With PET-OMAD-S (machine-learned potential), we obtain for SrMg4Ge3 (space group P4/mmm) a Hill-averaged shear modulus GH of 31.89 GPa, an aggregate Young's modulus Y (VRH) of 78.05 GPa, a C11 of 95.02 GPa, a C12 of 14.83 GPa, a C13 of 29.26 GPa and a C33 of 87.47 GPa.

Calculations on orthorhombic AlCoCuNi (space group Pmmm) with DFT (LDA) yield a mean density of states in a window of roughly ±0.2 eV centred on EF of 0.825 states/eV per atom, a ⟨vF⟩ of 2.337 10⁵ m/s, a spin polarization near EF of -44.86 % and a maximum atom-resolved spin moment of 0.590 μB.

With revTPSS, we obtain for cubic GaGeRu2 (space group Fm-3m) a mean density of states in a window of roughly ±0.2 eV centred on EF of 0.550 states/eV per atom and a ⟨vF⟩ of 5.116 10⁵ m/s.

Calculations on BaIrAsO6 (space group P312) with DFT-r2SCAN (remark: without LO-TO splitting) yield a top zone-centre optical mode of 722 cm⁻¹.